Simulation summary

HSE06 ΔSCF on r2SCAN+rVV10 geometries predicts that a Si atom (in SiH2; bonded to 2 H, and to 2 O of the surface) of the adsorbed product of the step O-H* + O-SiH3* → (O)2SiH2* + H2 (earlier: SiH3(NiPr2) binds at O-H and loses NiPr2 as HNiPr2) on amorphous InGaZnO4 with 6.9 OH groups/nm² (surface concentration Γ = 0.86 nm⁻²) (remark: not checked against measurements; one small patch, and a learned potential made the glass; the surface is metastable, as it has a lower form; the product may have lower forms) has a shift in Si 2p3/2 binding energy from that of Si bonded to 3 H and N in SiH3(NiPr2) vapor of -0.33 eV. DLPNO-CCSD(T)/CBS//B3LYP-D4 plus ωB97M-V/SMD solvation predicts that the aqueous cleavage of the Si-Si bond of Si(SiH3)(CH3)(OH)-SiH3 (a cluster model of silicon with carbon) by HF (3 added explicit waters, c(etchant) = 1 mol/L, along the associative path) (remark: this method missed its lab check) has a Gibbs free energy of activation ΔG‡ at 25 °C for the greatest climb from the reactants or any previously reached minimum of 96.2 kJ/mol and a lg(k/s⁻¹) per bond from Eyring theory at 25 °C and c(etchant) = 1 mol/L of -4.1.